First-principles data

Within r²SCAN+rVV10, Rh (001) on top of Zr-terminated orthorhombic perovskite-structured SrZrO3 (101) is found to have a separation between the metal and substrate slabs of 2.03 Å.
a film of SnO (001) [P4/nmm] on YOF (0001) [R-3m] was studied in r²SCAN+rVV10 with HSE06 band edges, where its hole barrier from SnO into YOF equals 3.31 eV and its electron barrier from YOF into SnO equals -3.10 eV.